First-principles data

r2SCAN0 predicts that 27R-SiC (+1.5% [11̄00] uniaxial strain) has a calculated direct band gap of 5.216 eV. Measurements on unstrained SiC (3C, F-43m) find a smallest direct gap of 5.8 eV (X5v-X1c critical point transition, assigned with band calculation, reflectivity).
GAM predicts that InHBr in Immm has a calculated direct band gap of 2.126 eV.